DFT results

Within PBE, GeSiN2O in Cm (-0.75% biaxial strain in the (001) plane) is found to have an energy relative to the unstrained cell of 1.545 meV/atom and a mean in-plane stress, positive in tension of -2.203 GPa.

Within PBEsol, an ultrathin sheet of WMoTe4 (tungsten molybdenum telluride) (isotropic in-plane strain of +2.4%) is found to have an energy relative to the unstrained cell of 13.48 meV/atom and a mean in-plane stress, positive in tension of 2.434 N/m.

Within LAK, ceria (CeO2) ((111) biaxial strain, ε_∥ = +1.5%, ε_⊥ = 0) is found to have an energy relative to the unstrained cell of 6.086 meV/atom and a mean in-plane stress, positive in tension of 5.418 GPa.

orthorhombic SnSi3Ge4 in Pmm2, no. 25 ((001) in-plane biaxial strain of -1.5%) was studied in PBEsol, where its energy relative to the unstrained cell equals 4.480 meV/atom and its mean in-plane stress, positive in tension equals -2.062 GPa.

orthorhombic Sc2Mo4Al3C3 (scandium molybdenum aluminum carbide) in Cmcm, no. 63 ((001) in-plane biaxial strain of -0.8%) was studied in SevenNet-0 (machine-learned potential), where its energy relative to the unstrained cell equals 1.150 meV/atom and its mean in-plane stress, positive in tension equals -1.599 GPa.

monoclinic SnGeSe4 in P2/m, no. 10 (-1% uniaxial strain parallel to [001]) was studied in PBE+D3(BJ), where its energy relative to the unstrained cell equals 0.730 meV/atom and its uniaxial stress, positive in tension equals -0.949 GPa.

Within EAM (force field), orthorhombic Fe5Co6Pt intermetallic in Pmmm, no. 47 (applied [100]–[001] shear of +1.8%) is found to have an energy relative to the unstrained cell of 1.503 meV/atom and a shear stress of 2.352 GPa.

Within Stillinger-Weber (force field), tetragonal Cd2HgS3 (cadmium mercury sulfide) in I-4m2, no. 119 ((001) in-plane biaxial strain of +2%) is found to have an energy relative to the unstrained cell of 6.353 meV/atom and a mean in-plane stress, positive in tension of 1.995 GPa.